Computed values

Calculations on the reaction Si-N + H2 → Si-H + H-N of one molecule with one Si-N bond in a-SiN:H with 20 at.% H (Si44N62H26 model) (attack on Si bonded to 4 N, cleaving one typical 1.8 Å bond to N that links 3 Si, at 113° and 140° to that bond) with r2SCAN+rVV10 (remark: barely checked against measurements; the glass is a bond-switching model; probably about 0.2 eV too low, to judge by coupled cluster on molecules) yield a transition-state energy (relative to the free gas and the empty glass) of 2.47 eV and an activation barrier (from the molecule's lowest state beside the bond) of 2.41 eV.

Calculations on the reaction Ge-O + HF → Ge-F + H-O of one molecule with one Ge-O bond in GeO2 in the amorphous state (representative scissile bond of 1.75 Å, attacked Ge center 4-fold coordinated by O, departing O 2-fold by Ge with a bond angle of 132°) with transition-state theory on r2SCAN+rVV10 (remark: not checked against measurements; a learned potential made the glass; other bonds change too; may be several orders of magnitude too high; rough, as the saddle's unstable mode wasn't resolved; the attacked bond doesn't fully break; no tunnelling or back reaction) yield a log10 of the rate constant in s⁻¹ (once the molecule is beside the bond, 25 °C) of -0.3 and a log10 of the rate per bond in s⁻¹ (in equilibrium with the gas at 1 bar, 25 °C) of -1.0.

Calculations on a S substitutional next to a H interstitial (S_C–H_i) in diamond (carbon) (q = +1) with r2SCAN meta-GGA (remark: such values missed their lab check) yield an initial-state C 1s binding-energy shift from the perfect crystal (mean over 3 atoms 1.7 Å from the defect's centre) of 1.21 eV, an initial-state C 1s binding-energy shift from the perfect crystal (mean over 3 atoms 2.0 Å from the defect's centre) of 1.14 eV, an initial-state C 1s binding-energy shift from the perfect crystal (mean over 3 atoms 2.3 Å from the defect's centre) of 0.96 eV, an initial-state C 1s binding-energy shift from the perfect crystal (one atom 2.4 Å from the defect's centre) of 0.79 eV and an initial-state C 1s binding-energy shift from the perfect crystal (mean over 4 atoms 2.7 Å from the defect's centre) of 1.02 eV.

Calculations on a surface Ru atom (bonded to 9 Ru, and to Cl of the adsorbate; level with the adsorbate-free surface's top heavy atom; one of 3 alike) beside reacted SiHCl3 (split into Cl2Si (on Ru), H (on Ru) and Cl (on Ru)) on bare Ru(0001) (coverage 0.99 per nm²) with RPBE ΔSCF on r2SCAN+rVV10 geometries (remark: its lab check passed, but had no case like this; other products may be lower) yield a core-level Ru 3d5/2 binding energy (from the Fermi level, calibrated to one measured line) of 279.76 eV and a core-level Ru 3d5/2 binding-energy shift (relative to the substrate's own line) of -0.24 eV.

Calculations on the silylation channel of the gas-phase InF3 + Si2H6 reaction leading to In(SiH3)F2 + SiH3F with transition-state theory with Eckart tunneling on ωB97M-V//ωB97X-D3(BJ) (remark: not checked against measurements) yield a log10 of the rate constant in cm³ molecule⁻¹ s⁻¹ (100 °C, high-pressure limit) of -16.6, a log10 of the rate constant in cm³ molecule⁻¹ s⁻¹ (200 °C, high-pressure limit) of -16.1, a log10 of the rate constant in cm³ molecule⁻¹ s⁻¹ (300 °C, high-pressure limit) of -15.8 and a log10 of the rate constant in cm³ molecule⁻¹ s⁻¹ (400 °C, high-pressure limit) of -15.5.

Calculations on Ti(CH3C(CH2)CH3)F3 adsorbed on Al-terminated γ-TiAl(110) with r2SCAN+rVV10//rev-vdW-DF2 (remark: the same calculation in rev-vdW-DF2 missed its lab check; the slab's lower magnetic state isn't used) yield a formation energy (against Ti(s), CH4(g), HF(g) and H2(g)) of -3.65 eV.

With RPBE, we obtain for silica (SiO2) (space group P3121) (α-quartz type, uniaxial deformation normal to (11-20), no lateral cell relaxation) a true tensile stress (at 6% tensile strain) of 9.31 GPa, a true tensile stress (at 9% tensile strain) of 14.8 GPa, a true tensile stress (at 12% tensile strain) of 20.1 GPa, a true tensile stress (at 15% tensile strain) of 24.9 GPa, a true tensile stress (at 18% tensile strain) of 29.2 GPa and a true tensile stress (at 21% tensile strain) of 32.9 GPa.

With ωB97M-V//PBE0-D3(BJ), we obtain for the gas-phase reaction Ga(NEt2) → Ga(NHEt) + C2H4 (remark: not checked against measurements) a reaction enthalpy at 298 K of 77.9 kJ/mol, a Gibbs energy of reaction at 298 K and 1 bar of 25 kJ/mol, a Gibbs energy of reaction at 500 K and 1 bar of -12 kJ/mol and a Gibbs energy of reaction at 700 K and 1 bar of -48 kJ/mol.

With r2SCAN meta-GGA, we obtain for vacancy-mediated migration of Ti in dimolybdenum nitride (Mo2N) (space group I41/amd) (substitutional on the Mo site, paired with a Mo vacancy, chemical potentials limited by the elemental phases or spontaneous vacancy formation, competing compounds neglected) (remark: this method missed its lab check; the host's order may not be its lowest; the perfect host can distort, which makes this less sure; may not be converged with the cell's size; a lower path may be missing; diffusion in real samples may be far faster) an activation energy of diffusion with equilibrium vacancies (Mo-rich) of 2.99 eV and an activation energy of diffusion with equilibrium vacancies (N-rich) of 2.97 eV.

With HSE06 (relaxed in HSE06), we obtain for interstitial O in amorphous Ga2O3 (at a site where it rests at charge 0 as a peroxide ion, with O bonded to Ga at 1.86 Å, Ga at 2.16 Å, and O bonded to Ga at 1.90 Å, Ga at 2.16 Å, Fermi level at the conduction band minimum, against ½O2) (remark: a learned potential made the glass; not checked against measurements, and a related check on crystals missed; one site in one model) a formation energy (charge 0) of 0.80 eV, a formation energy (charge -1) of 0.20 eV and a formation energy (charge -2) of -1.75 eV.

Calculations on the gas-phase reaction Cu(iPr-amd)2 + H2O → Cu(OH)(iPr-amd) + HiPr-amd (iPr-amd: N,N'-diisopropylacetamidinato) with PBE0-D3(BJ) (remark: not checked against measurements) yield a reaction enthalpy at 298 K of 47.9 kJ/mol and a reaction entropy at 298 K and 1 bar of 77 J/(mol K).

Calculations on dissociative ionization of gaseous MoO2Cl2(AsH3) by electron impact to give MoO2Cl2 + AsH3⁺ + 2 e⁻ with B2GP-PLYP-D3(BJ)//ωB97X-D3(BJ) (remark: not checked against measurements) yield a thermochemical threshold energy at 0 K of 9.87 eV.

Calculations on interstitial H near the interface of SiO2 on Si(001) under 1.5% biaxial compression (interface 1, 8.3 Å deep in Si, 2 bonded Si neighbours when charged +1, 1 when charged -1) with r2SCAN meta-GGA (remark: one site in one model; a metastable level in HSE06; the same calculation in HSE06 missed its lab check) yield a transition level above valence band of Si (+1/0) of 0.49 eV and a transition level above valence band of Si (0/-1) of 0.40 eV.

With r2SCAN+rVV10, we obtain for the band of the wag of NH2 bonded to Al (mixed with the rock of NH2 bonded to Al; the 2nd highest in wavenumber of 3 such; 2 modes per cell) on AlN(0001), with NH2 on three in four of the top Al atoms and NH3 on the rest (1.0 nm² cell) (remark: the slab has an unscreened polarization field) a share of the named motion in the band of 48 %.

Calculations on thermal ALD of Mo3Si on Si-terminated Mo3Si(110) from Mo(N(CH3)2)4, then Si2Cl6, then H2 (doses: 10 Pa for 2 s then 100 Pa for 10 s then 100 Pa for 10 s, with 5 s purges) with a mean-field microkinetic model on r2SCAN+rVV10//rev-vdW-DF2 (worse than guessing on published processes) (remark: this model missed its lab check; growth from the precursor alone may be false; the model has no sink for the precursor's carbon, so any that stays limits growth; saturation is unsure, as dense layers rebuild the surface; self-limited growth, off the film's composition; the precursor alone deposits more if its residues can form a compound; growth that counts as self-limited may still rise with the dose) yield a net Mo growth per cycle (300 °C) of 18 atoms/nm², a net Si growth per cycle (300 °C) of 2.6 atoms/nm², a net Mo growth per cycle (400 °C) of 6.9 atoms/nm² and a net Si growth per cycle (400 °C) of 14 atoms/nm².

Calculations on an Al substitutional next to an O interstitial (Al_Si–O_i) in silicon (Si) (charge -1, C1 but nearly Cs symmetry, local vibrational mode: the highest of 2, an asymmetric Si-O-Al stretch) with HSE06 at r2SCAN's lattice yield a harmonic wavenumber (64-site cell, one k-point) of 1110 cm-1.

With r2SCAN meta-GGA, we obtain for an In atom (bonded to 6 O; 3.96 Å from the defect) at interstitial H (charge -1; as a hydroxyl; nearest metals Ga at 2.5 Å, In at 2.6 Å, In at 2.9 Å, Ga at 2.9 Å and In at 3.0 Å) in low-density non-crystalline InGaZnO4 (mass density 5.24 g/cm³) (remark: not checked against measurements; a learned potential made the glass; metals trap two of the electrons, and in HSE06 such forms are almost never as stable as charge +1; includes a lasting rearrangement of the glass; without the cell's charged background, about 0.2 eV higher per unit of positive charge; with the core hole its sign may differ) an initial-state In 1s binding-energy shift (relative to its element's mean in the defect-free film) of -0.05 eV and an initial-state In 1s binding-energy shift (relative to the same atom without the defect) of -0.06 eV.

With LDA + Kubo-Greenwood on PBEsol geometries, we obtain for randomly distributed Si vacancies in dinickel silicide (Ni2Si) (space group Pnma) (mean over directions with stationary atoms, defect-to-lattice-site ratio 6.2:100, or 19% of the silicon positions) (remark: not checked against measurements) a residual resistivity of 96.3 μΩ cm and a residual resistivity per defect concentration of 15 μΩ cm per % of sites.

With ωB97M-V//ωB97X-D3(BJ), we obtain for gaseous TiS (name: titanium monosulfide) (remark: not checked against measurements; spin-contaminated) an adiabatic electron affinity of 1.46 eV and an anion vertical detachment energy of 1.50 eV.

Calculations on an O atom (bonded to 3 In and 1 Zn; 3.63 Å from the defect) at an O vacancy (charge +2; the missing O was bonded to 1 In and 4 Zn; nearest metals Zn at 2.0 Å, Zn at 2.0 Å, In at 2.3 Å, Zn at 2.8 Å and Zn at 2.9 Å) in indium zinc oxide (amorphous, 1 In per 3 Zn) with r2SCAN meta-GGA (remark: not checked against measurements; a learned potential made the glass; without the cell's charged background, about 0.2 eV higher per unit of positive charge; with the core hole its sign may differ) yield an initial-state O 1s binding-energy shift (relative to its element's mean in the defect-free film) of 0.01 eV and an initial-state O 1s binding-energy shift (relative to the same atom without the defect) of -0.17 eV.

With r2SCAN ΔSCF on r2SCAN+rVV10 geometries, we obtain for a C atom (bonded to 3 H and C) of intact adsorbed acetic acid on OH-terminated amorphous Al2O3 (7.2 OH nm⁻²) (coverage 0.90 × 10¹⁴ cm⁻²) (remark: not checked against measurements; one small patch, and a learned potential made the glass; the surface is metastable, as it has a lower form) a core-level C 1s binding-energy shift (relative to C bonded to 3 H and C in gaseous AcOH) of -0.36 eV, an initial-state part of the C 1s shift (relative to C bonded to 3 H and C in gaseous AcOH) of 0.48 eV and a final-state (screening) part of the C 1s shift (relative to C bonded to 3 H and C in gaseous AcOH) of -0.84 eV.

With RPBE on rescaled r2SCAN geometries, we obtain for a free-standing 2.97 nm thick (111) film of Nb (space group Im-3m) (31 atomic layers, 300 K, current along [10-1]) (remark: not checked against measurements; a slightly lower magnetic state may exist) a ballistic conductance per width of 27.2 G₀/nm, a ballistic conductance per cross-sectional area of 0.705 ×10¹⁵ S/m², a ratio to the bulk's ballistic conductance per area of 0.385 and a ratio to the bulk's conductivity (at the same constant relaxation time) of 0.172.

Calculations on an O atom (bonded to 2 In and 1 Ga; 2.74 Å from the defect) at interstitial H (charge -1; as a hydroxyl; nearest metals Zn at 2.5 Å, In at 2.6 Å, In at 2.6 Å, Zn at 2.9 Å and Ga at 3.0 Å) in amorphous mixed oxide of indium, gallium and zinc in the atomic proportions 2:2:1 with r2SCAN meta-GGA (remark: such values missed their lab check; a learned potential made the glass; metals trap two of the electrons, and in HSE06 such forms are almost never as stable as charge +1; includes a lasting rearrangement of the glass) yield a quadrupole coupling C_Q of ¹⁷O of 5.04 MHz and a field-gradient asymmetry η of 0.65.

Measurements on Pd5B2 (C2/c) find a formation enthalpy of -179.3 kJ/mol, or -0.2655 eV/atom (Mn5C2 type). With r2SCAN+rVV10//rev-vdW-DF2, we obtain for Pd5B2 (space group C2/c) (remark: not checked against measurements; counts from a falsely ferromagnetic state of an element) an energy of formation of -0.27 eV/atom.